When an In atom (neighbours O at 2.04, 2.13, 2.18, 2.20, 2.33 and 2.63 Å; nearest metal Ga at 3.21 Å) in amorphous In-Ga-Zn oxide (In:Ga:Zn = 2:3:1) (defect-free, quenched sample 4) is calculated with HSE06 ΔSCF on r2SCAN geometries (remark: not checked against measurements; a learned potential made the glass), the In 3d core-level binding energy shift relative to the In average in the defect-free film is 0.08 eV.
We ran HSE06 ΔSCF on r2SCAN+rVV10 geometries on a surface Si atom (bonded to 3 N, and to N of the adsorbate; 0.2 Å below the adsorbate-free surface's top heavy atom) beside reacted SiH3(NMe2) (split into C2H8NSi (on N and Si) and H (on Si)) on bare (0001) β-Si3N4 (adsorbed at an areal density of 0.67/nm²) (remark: its lab check passed, but had no case like this; the surface is metastable, as it has a lower form; other products may be lower) and found that its Si 2p3/2 core-level binding energy (CLBE, from the surface's pre-adsorption vacuum level, aligned to one measured peak) is 107.10 eV and its binding energy offset of the silicon 2p3/2 photoemission peak from the substrate's own peak is 0.28 eV.
We ran r2SCAN+rVV10 on the point defect Li_i in monoclinic arsenic triselenide (space group #14) (remark: this charge state isn't settled) and found that its nearest-neighbour Li–As distance, charge state -1 is 2.53 angstrom.
When the gas-phase dissociation P(SiMe3)Cl2⁺ → P(SiMe3)Cl + Cl⁺ is calculated with ωB97M-V//ωB97X-D3(BJ) (remark: not checked against measurements), the dissociation energy (T = 0 K) is 8.32 eV.